Simulation summary

r²SCAN+rVV10 run on olivine magnesium orthosilicate (121) finished: surface energy = 1.71 J/m²
DFT (r2SCAN) run on Al2Ti3Si2O13 (P31m) finished: formation energy = -3.15 eV per atom
DFT (r2SCAN) run on Mn3Co3GeSiP (10-11) (P-6) finished: surface energy = 1.83 J/m²
hybrid DFT (HSE06) run on BeSi6C6 (P-3m1) finished: computed band gap = 1.07 eV